Calculated properties

Within HSE, tetragonal Na2CuSbSe4 (I-4) is found to have a calculated band gap of 1.53 eV. Within HSE, tetragonal NaCa13Cm(O2)15 (I4) is found to have a calculated band gap of 5.19 eV.